{"formula": "Hf₃VO₈", "sg": "C222, #21", "xc": "DFT (PBEsol)", "maximum local spin moment [Bohr magnetons]": 0.973}
{"formula": "MnI2", "sg": "P-3m1", "case": "sheet, 2 layers", "xc": "WC", "remark": "not the ground state", "maximum local spin moment [Bohr magnetons]": 4.479}
{"formula": "zinc-blende germanium carbide", "case": "neutral carbon self-interstitial, cell size N_atoms = 54", "xc": "DFT (PBE)", "maximum local spin moment [Bohr magnetons]": 0.235}
{"formula": "NiSnO₂Cl₂", "sg": "Pmm2, #25", "xc": "rev-vdW-DF2", "maximum local spin moment [Bohr magnetons]": 1.503}
{"formula": "Zn3CoBr8", "case": "sheet", "xc": "DFT (PBEsol)", "maximum local spin moment [Bohr magnetons]": 2.369}
{"formula": "Bi₂FeAlO₆", "sg": "R3, #146", "xc": "PBEsol0", "maximum local spin moment [Bohr magnetons]": 4.191}
{"formula": "BN (boron nitride)", "sg": "P6̄m2, #187", "case": "carbon substituting for nitrogen (site 1 of 2), on 1 of 18 sublattice sites", "xc": "DFT-LDA", "maximum local spin moment [Bohr magnetons]": 0.491}
{"formula": "CrF₂ (chromous fluoride)", "sg": "P2₁/c, #14", "xc": "PBEsol+U", "maximum local spin moment [Bohr magnetons]": 3.762, "observed": "ordered moment = 4 μB (distorted rutile, for Cr)"}
{"formula": "GeCrTe₃", "sg": "R3̄, #148", "case": "2D form, 1 monolayer", "xc": "LDA+U", "maximum local spin moment [Bohr magnetons]": 3.406}
{"formula": "TiVAl₂O₆", "sg": "R3̄, #148", "xc": "DFT (PBE)", "maximum local spin moment [Bohr magnetons]": 1.778}
{"formula": "Al6P5As", "sg": "P3m1", "case": "neutral P vacancy (site 2 of 5), 36-atom cell", "xc": "r2SCAN meta-GGA", "maximum local spin moment [Bohr magnetons]": 0.073}
{"formula": "NiO₈ICl", "sg": "R3, #146", "case": "2D form, 1 monolayer", "xc": "PBE0", "maximum local spin moment [Bohr magnetons]": 1.724}